First-principles data

With r2SCAN, we obtain for the (100) face of tetragonal RhPdAs [P4/nmm, No. 129] (9.6 Å slab) a N(E) within ~0.2 eV of EF of 0.474 states/eV per atom.
Calculations on ErGa [Cmcm] with LDA (VWN) yield a magnetic moment of 1.3 μB per atom.
Calculations on the (100) face of orthorhombic RbCa2Cl5 [Immm, No. 71] (10.5 Å slab) with HSE12 yield a CBM depth below vacuum of 1.6 eV.
Calculations on neutral antisite Zn on the Cd sublattice (ZnCd) (site 2 of 2) in orthorhombic CdZnSeTe [I212121, No. 24] (32-atom supercell, referenced to the pure elements) with HSE06 yield a formation enthalpy of -0.1 eV.
With PBEsol, we obtain for Hf substituting for Ta (next to 12 Co, 3 Ta and 1 Ti) in TiTa2NbCo8 [Cm] (1 in 6) (remark: doubtful: it relaxed to a cell whose proportions differ from the given one's by over 8%) a substitution energy of -0.4 eV.
With rev-vdW-DF2, we obtain for a Bi atom occupying a Hf lattice site (BiHf) in monoclinic Sr2HfPtO6 [C2/m, No. 12] (1 of 4 replaced) a computed largest spacing between adjacent energy levels near the Fermi level of 0.868 eV and a computed HOMO-LUMO gap of 0.000 eV.
Calculations on the (001) face of orthorhombic BaCuSnSb [Cmcm, No. 63] (12.0 Å slab) with HSE06 (remark: doubtful: it includes the strain energy of another functional's geometry) yield a surface energy per unit area of 0.5 J m-2.
Calculations on the (100) face of tetragonal Zr2PtGe2 [P4/mbm, No. 127] (6.5 Å slab) with HISS yield an ionization energy of 4.0 eV.
Calculations on a (110)-oriented film of WIr2Al (thickness ≈ 10 Å) with HSE06 yield a computed bandgap energy of 0.0 eV.
Calculations on triclinic ZrSe2Br2 [P-1, No. 2] with r²SCAN+D3(BJ) yield a lattice parameter along the a axis of 6.799 Å, a cell length b of 7.091 Å and a unit cell dimension c of 7.333 Å.
Calculations on SrPdPO5 [C2/c] with r2SCAN (remark: doubtful: a missing or small moment may come from starting with too little spin, or none) yield a N(E) within ~0.4 eV of EF of 0.449 states/eV per atom.
Calculations on monoclinic Cd2Ge2P3As [C2, No. 5] with HSE06 yield a Voigt–Reuss–Hill shear modulus of 38.16 GPa, a VRH Young's modulus of 97.16 GPa, a Poisson's ratio (Voigt–Reuss–Hill average) of 0.273, a polycrystalline longitudinal sound velocity of 5.032 km/s, a transverse sound velocity vt of the polycrystalline aggregate of 2.812 km/s and a Debye temperature ΘD from the average sound velocity of 327.1 K.
With HSE06, we obtain for the (100) face of tetragonal YRuZn2 [I4/mmm, No. 139] (4.0 Å slab) a computed bandgap energy of 0.0 eV.
Calculations on Ca2Pd3Bi [R-3m] with HSE12s yield a N(E) within ~0.4 eV of EF of 0.384 states/eV per atom.
Calculations on a Sb atom occupying a Se lattice site (SbSe) (site 2 of 2) in monoclinic Zn8S3Se2Te3 [Pm, No. 6] (1 of 4 replaced) with r²SCAN+rVV10 yield a substitution energy of 2.2 eV.
With r2SCAN, we obtain for the (11-20) surface of Ir2BiO6 [P-31m] (7.9 Å film) (remark: not the ground state) an average nearest-neighbor distance ⟨dNN⟩ of 1.960 Å, a vertical distance between the film's topmost and bottommost nuclei of 7.196 Å and a minimum distance between any two atoms of 1.827 Å.